Simulation summary

[r2SCAN+rVV10] GaAlNBi in Pmn21: density of states within about 0.2 eV of the Fermi level = 0.282 states/eV per atom